Calculated properties

[HSE06 ΔSCF on r2SCAN geometries] amorphous In-Ga oxide (In:Ga = 3:1), In atom (with a share of the trapped electrons; neighbours O at 2.14, 2.16, 2.33 and 2.48 Å; nearest metal In at 2.90 Å; 4.56 Å from the defect) at interstitial H (charge -1; as a hydroxyl; nearest metals Ga at 2.4 Å, In at 2.4 Å, In at 2.5 Å, In at 2.7 Å and In at 3.5 Å) (remark: not checked against measurements; a learned potential made the glass; metals trap two of the electrons, and in HSE06 such forms are almost never as stable as charge +1; includes a lasting rearrangement of the glass; without the cell's charged background, about 0.2 eV higher per unit of positive charge): In 3d core-level shift (CLS) from the mean In binding energy in the pristine film = -0.16 eV
[HSE06 ΔSCF on r2SCAN geometries] amorphous In-Zn mixed oxide with a molar In-to-Zn ratio of 1:3, metal with a share of the trapped electrons at an O vacancy (charge 0) (remark: not checked against measurements; a learned potential made the glass; most sites may ionize in a larger cell; some sites include a lasting rearrangement of the glass): In 3d XPS binding-energy shift from the element's average in the defect-free film (mean over 23 In-occupied sites) = -0.43 eV, lowest In 3d chemical shift from the mean indium binding energy in the defect-free film (23 sites where the atom is indium) = -0.96 eV, highest In 3d core-level shift among 23 In sites, relative to the mean In 3d binding energy of the defect-free film = 0.10 eV, In 3d ΔBE spread (1σ over the 23 selected sites that are In) = 0.27 eV, ΔE_B(In 3d) relative to the In average in the defect-free film (mean of the 3 sites coordinated to 3 O) = -0.55 eV, ΔE_B(In 3d) relative to the In average in the defect-free film (mean of the 15 sites coordinated to 4 O) = -0.42 eV
[LAK ΔSCF on r2SCAN geometries] In2O3 in the amorphous phase, In atom (with a share of the trapped electrons; neighbours O at 2.14, 2.17, 2.24 and 2.24 Å; nearest metal In at 3.09 Å; 1.69 Å from the defect) at an O vacancy (charge 0; the missing O was bonded to 4 In; nearest metals In at 1.7 Å, In at 2.0 Å, In at 2.3 Å, In at 2.7 Å and In at 3.4 Å) (remark: not checked against measurements; a learned potential made the glass): In 3d core-level shift (CLS) from the mean In binding energy in the pristine film = -0.20 eV
[HSE06 ΔSCF on r2SCAN geometries] amorphous In-Ga mixed oxide with a molar In-to-Ga ratio of 1:2, In atom (neighbours O at 2.09, 2.10, 2.13, 2.30 and 2.38 Å; H at 1.81 Å; nearest metal Ga at 3.00 Å; 1.81 Å from the defect) at interstitial H (charge -1; as H on metal; nearest metals In at 1.8 Å, Ga at 1.9 Å, Ga at 2.6 Å, In at 2.7 Å and Ga at 3.2 Å) (remark: not checked against measurements; a learned potential made the glass; usually not the lowest form at this charge; without the cell's charged background, about 0.2 eV higher per unit of positive charge): In 3d core-level shift (CLS) from the mean In binding energy in the pristine film = -0.23 eV
[HSE06 ΔSCF on r2SCAN geometries] amorphous oxide with a metal composition of In:Ga:Zn = 2:3:1, In atom (neighbours O at 2.00, 2.11, 2.13, 2.30 and 2.36 Å; nearest metal Ga at 3.03 Å; 2.39 Å from the defect) at an O vacancy (charge +2; the missing O was bonded to 2 In and 2 Ga; nearest metals Ga at 2.2 Å, In at 2.4 Å, In at 2.5 Å, Ga at 3.0 Å and Ga at 3.3 Å) (remark: not checked against measurements; a learned potential made the glass; without the cell's charged background, about 0.2 eV higher per unit of positive charge): In 3d core-level shift (CLS) from the mean In binding energy in the pristine film = 0.90 eV
[HSE06 ΔSCF on r2SCAN geometries] amorphous oxide with a metal composition of In:Ga:Zn = 2:1:1, In atom (neighbours O at 2.07, 2.11, 2.11, 2.18 and 2.31 Å; nearest metal In at 3.27 Å; 2.18 Å from the defect) at an O vacancy (charge +2; the missing O was bonded to 3 In and 1 Zn; nearest metals In at 2.2 Å, In at 2.4 Å, In at 2.4 Å, Zn at 2.9 Å and Ga at 3.5 Å) (remark: not checked against measurements; a learned potential made the glass; includes a lasting rearrangement of the glass; without the cell's charged background, about 0.2 eV higher per unit of positive charge): In 3d core-level shift (CLS) from the mean In binding energy in the pristine film = 0.35 eV
[r2SCAN ΔSCF] amorphous In-Zn mixed oxide with a molar In-to-Zn ratio of 2:1, In atom (with a share of the trapped electrons; neighbours O at 2.14, 2.16 and 2.16 Å; H at 2.01 Å; nearest metal Zn at 2.76 Å; 1.71 Å from the defect) at an O vacancy holding one H (charge -1; as H on metal; the missing O was bonded to 4 In; nearest metals In at 1.7 Å, In at 2.4 Å, In at 2.5 Å, In at 2.5 Å and Zn at 2.8 Å) (remark: not checked against measurements; a learned potential made the glass; it may ionize in a larger cell; metals trap two of the electrons, and in HSE06 such forms are almost never as stable as charge +1; includes a lasting rearrangement of the glass; without the cell's charged background, about 0.2 eV higher per unit of positive charge): In 3d core-level shift (CLS) from the mean In binding energy in the pristine film = -0.41 eV
[r2SCAN ΔSCF] amorphous In-Zn oxide (In:Zn = 5:1), In atom (neighbours O at 2.05, 2.13, 2.15, 2.20, 2.30 and 2.34 Å; nearest metal In at 3.06 Å), defect-free, quenched sample 5 (remark: not checked against measurements; a learned potential made the glass): In 3d core-level shift (CLS) from the mean In binding energy in the pristine film = 0.03 eV
[LAK ΔSCF on r2SCAN geometries] amorphous In-Ga-Zn oxide (In:Ga:Zn = 2:1:2), In atom (with a share of the trapped electrons; neighbours O at 2.05, 2.21 and 2.22 Å; nearest metal Zn at 2.71 Å; 3.73 Å from the defect) at interstitial H (charge -1; as a hydroxyl; nearest metals In at 2.7 Å, Zn at 2.7 Å, Zn at 2.7 Å, Ga at 2.9 Å and Zn at 3.0 Å) (remark: not checked against measurements; a learned potential made the glass; metals trap two of the electrons, and in HSE06 such forms are almost never as stable as charge +1; includes a lasting rearrangement of the glass; without the cell's charged background, about 0.2 eV higher per unit of positive charge): In 3d core-level shift (CLS) from the mean In binding energy in the pristine film = -0.37 eV
[LAK ΔSCF on r2SCAN geometries] amorphous oxide with a metal composition of In:Ga:Zn = 3:2:1, In atom (neighbours O at 2.05, 2.06, 2.15, 2.18 and 2.28 Å; nearest metal Ga at 2.86 Å; 2.43 Å from the defect) at an O vacancy (charge +2; the missing O was bonded to 4 In; nearest metals In at 2.3 Å, In at 2.4 Å, In at 2.6 Å, In at 2.7 Å and Ga at 3.3 Å) (remark: not checked against measurements; a learned potential made the glass; the structure isn't a minimum in HSE06; without the cell's charged background, about 0.2 eV higher per unit of positive charge): In 3d core-level shift (CLS) from the mean In binding energy in the pristine film = 0.52 eV
[LAK ΔSCF on r2SCAN geometries] amorphous In-Ga oxide (In:Ga = 1:1), In atom (neighbours O at 2.09, 2.11, 2.25 and 2.35 Å; H at 1.73 Å; nearest metal In at 3.15 Å; 1.73 Å from the defect) at an O vacancy with one H 2.5 Å away (charge -1; as H on metal; the missing O was bonded to 3 In; the metals nearest to the vacant site are In at 1.6 Å, In at 1.9 Å, In at 2.2 Å, Ga at 3.2 Å and In at 3.5 Å) (remark: not checked against measurements; a learned potential made the glass; metals trap two of the electrons, and in HSE06 such forms are almost never as stable as charge +1; without the cell's charged background, about 0.2 eV higher per unit of positive charge): In 3d core-level shift (CLS) from the mean In binding energy in the pristine film = -0.31 eV
[HSE06 ΔSCF on r2SCAN geometries] amorphous In-Ga mixed oxide with a molar In-to-Ga ratio of 1:5, In atom (neighbours O at 2.07, 2.10, 2.16, 2.17, 2.19 and 2.33 Å; nearest metal Ga at 3.11 Å), quenched structure 4, no defects (remark: not checked against measurements; a learned potential made the glass): In 3d core-level shift (CLS) from the mean In binding energy in the pristine film = -0.29 eV